BaCaMgSbP [Cmc21], Li incorporated on the Ca sublattice by r²SCAN+rVV10 with HSE06 band edges (remark: further charges may be stable) => transition level ε(−/0) measured from the VBM 0.09 eV, transition level ε(−/0) measured down from the CBM 1.21 eV
Al4(P2S6)3 [C2], interstitial H by DD-RSH-CAM => transition level ε(−/+) measured from the VBM 2.19 eV, transition level ε(−/+) measured down from the CBM 1.51 eV